Simulation summary

AgZnGaS3 (Cm, no. 8) was studied in HSE06 hybrid DFT, where its cell volume per atom equals 21.1 Å^3/atom.
Ba2AsH (P4/nmm, no. 129) was studied in DFT (PBEsol), where its incompressibility equals 36 GPa.
Within PET-OMat-S (machine-learned potential), HfCo2Ga (Pm-3m, no. 221) is found to have a Voigt–Reuss–Hill shear modulus of 65.03 GPa, an E_VRH of 170.3 GPa, a max. Γ phonon freq. (computed cell) of 218.2 1/cm, a total energy with respect to the Fm-3m-ordered phase of 92.88 meV/atom, a Voigt-Reuss-Hill Poisson ratio ν_VRH of 0.309 and a polycrystalline P-wave velocity of 4.641 km s⁻¹.
Within GFN1-xTB (tight binding), Pb5CdSeTe5 (P3m1, no. 156) (-1.6% (0001) biaxial strain) is found to have a cell volume per atom of 29.1 Å^3/atom.